Computed values

When lithium iron arsenide [P4/nmm] is calculated with revPBE, the density of states within about 0.2 eV of the Fermi level is 0.602 states/eV per atom, the spin polarisation near the Fermi level is -52.66 % and the largest spin moment on one atom is 0.496 μB.
We ran revPBE on La2Zr2O7 [Fd-3m] and found that its calculated widest gap near the Fermi level is 4.012 eV and its calculated gap between filled and empty levels is 4.012 eV.
When the (010) surface of W3Mo2 [Fmmm] (6.7 Å film) is calculated with SevenNet-l3i5 (machine-learned potential), the surface energy is 2.8 J/m2.
We ran r2SCAN+D4 on the point defect C_{N} in AlAsGaN [Pmm2] (25% C) and found that its density of states within about 0.4 eV of the Fermi level is 0.164 states/eV per atom.
We ran DFT (PBEsol) on the (001) face of CrMoSi2 [P2_1] (14.1 Å film) and found that its density of states within about 0.2 eV of the Fermi level is 0.854 states/eV per atom.
When the point defect Sb_{Se} (next to 2 Hf and 1 Zr) in ordered Hf0.5Zr0.5SSe [Pm] (1 in 8) is calculated with PBE+D3(BJ), the substitution energy is 2.5 eV.
We ran PET-OMAD-S (machine-learned potential) on InGaAl3As5 [Imm2] and found that its shear modulus (Hill average) is 32.65 GPa and its Young's modulus (Hill average) is 83.66 GPa.
When AsP3 [R-3m] is calculated with rev-vdW-DF2 (remark: doubtful: differences from other cells or methods may come from unequal k-meshes, smearings or other settings), the elastic constant C44 is 62.24 GPa.
When a two-dimensional (2D) nanosheet of Bi2SeTe2 is calculated with HSEsol, the electron affinity is 4.7 eV.
We ran DFT (PBEsol) on Pa2SO3 [Pn-3m] (remark: doubtful: the cell and its end members may not have kept one structure) and found that its energy of mixing from PaO2 and PaS2 in the Fm-3m structure is 444.4 meV/atom.
We ran DFT (PBE) on AsCa3Hg3P2 [P-62m] and found that its volume is 24 Å³/atom.
We ran MACE-MPA-0 (machine-learned potential) on IrPt4 [I4/m] and found that its formation energy is 0.0 eV/atom.
When Al2GaP3 [I-4m2] is calculated with GW (G0W0 from PBE), the calculated band gap is 2.2 eV.
When TiCo2InN [P4/mmm] is calculated with SevenNet-l3i5 (machine-learned potential), the volume is 12 Å³/atom.
We ran DFT (PBE) on the (100) face of FeSTe [Pmn2_1] (9.0 Å film) (remark: doubtful) and found that its work function is 4.7 eV.
We ran WC on Rh2CdSn [Fm-3m] (remark: doubtful) and found that its density of states within about 0.4 eV of the Fermi level is 0.475 states/eV per atom.
When the (010) face of Cd2MgS3 [Imm2] (6.1 Å film) is calculated with DFT (PBEsol), the surface energy is 0.5 J/m2.
When ordered Hf0.5Ti0.5VO4 [P1] is calculated with DFT (PBEsol), the mean distance from Hf to its 6 nearest neighbours is 2.072 Å.
When the (11-20) face of NiAs-type zirconium monotelluride (5.6 Å film) is calculated with DFT (PBEsol), the work function is 3.8 eV.
We ran HSE03 on ordered W0.5Mo0.5SeTe [P3m1] and found that its calculated widest gap near the Fermi level is 0.821 eV and its calculated gap between filled and empty levels is 0.821 eV.
We ran DFT (PBEsol) on the (100) face of iron trigallide [P4_2/mnm] (15.4 Å film) (remark: doubtful) and found that its calculated band gap is 0.0 eV.
When the point defect C_{N} in AlN2Zr [P-3m1] (12.5% C) is calculated with DFT (PBE), the density of states within about 0.4 eV of the Fermi level is 0.235 states/eV per atom.
We ran DFT (PBE) on the neutral point defect Vac_{Ga} (site 1 of 2) in ordered Ga0.5Al0.5N [P3m1] (32-atom cell) (remark: doubtful: the moment doesn't fit the electron count, so bands are partly filled on this k-mesh) and found that its net spin moment of the cell is 1.906 μB and its largest spin moment on one atom is 0.422 μB.
We ran DFT (PBEsol) on the (001) face of chromous fluoride [P2_1/c] (7.1 Å film) and found that its magnetic moment is 1.3 μB/atom.
We ran DFT (LDA) on a film with its surfaces parallel to the (001) planes of manganese ditelluride (about 8 Å thick, with Ti for the outermost Mn) and found that its work function is 5.2 eV.
We ran DFT (r2SCAN) on TaW2 [Fmmm] (remark: doubtful: it includes the strain energy of another functional's geometry) and found that its formation energy is -0.1 eV/atom.
When the (100) face of CdGa2PdSr [P4/nmm] (4.4 Å film) is calculated with DFT (PBEsol), the mean distance to the nearest neighbour is 2.667 Å, the distance between the film's outermost nuclei is 3.147 Å and the shortest distance between two atoms is 2.486 Å.
We ran MACE-MPA-0 (machine-learned potential) on the (10-10) face of NiPtTe2 [P-3m1] (14.5 Å film) and found that its surface energy is 0.3 J/m2.
We ran DFT (r2SCAN) on the (10-10) face of 6H-zinc(II) sulfide [P6_3mc] (4.4 Å film) and found that its ionization potential is 5.1 eV. When ZnS (phase not stated) is measured, the ionisation energy is 7.5 eV.
We ran vdW-DF on the (0001) face of CoNi2 [P-3m1] (6.0 Å film) and found that its work function is 4.6 eV.
We ran PBE+D3 on the (110) surface of GaPO4 [C2221] (9.9 Å film) and found that its electron affinity is 4.1 eV.
When the neutral point defect In_{La} in In3La [Pm-3m] (32-atom cell) is calculated with DFT (PBE), the mean outward shift of the defect site's first shell of neighbours is -0.044 Å and the largest shift of a host atom is 0.044 Å.